formula & symmetry & system & functional & result \\
\hline
HCoO2 & R-3m & (10-10) surface, 5.8 Å film & r²SCAN & surface energy σ 2.81 J m⁻² \\
PtZnCaGe2 & I-4m2, #119 & (100) face, 6.2 Å thin film & HSE06 & calculated bandgap energy 0.00 eV \\
Pd6Pt2Zn3Cd & I4mm & - & PET-OMat-S (machine-learned potential) & G_VRH 50.62 GPa; E_VRH 136.7 GPa; Γ-point frequency of the computational cell's topmost phonon branch 209.6 cm^-1; polycrystalline Poisson's ratio ν (Hill average) 0.350; speed of sound (longitudinal, polycrystalline) 4.255 km/s; polycrystalline transverse sound velocity 2.044 km/s \\
ZnFr2Se2 & Ibam, #72 & neutral Fr self-interstitial, supercell of 30 atoms & r²SCAN & largest host-atom relaxation distance 0.882 Å \\